Computed values

CaLa$_{2}$N (space group P$\bar{3}$m1) was studied in r²SCAN+rVV10 (remark: metallic, and in good metals electrons carry most of the heat), where its B/G equals 2.39, its longitudinal sound velocity equals 3.61 km/s, its shear wave velocity equals 1.87 km/s, its mean sound velocity v$_{m}$ equals 2.09 km/s, its θ$_{D}$ equals 201 K and its κ$_{L}$,min equals 0.42 W m⁻¹ K⁻¹.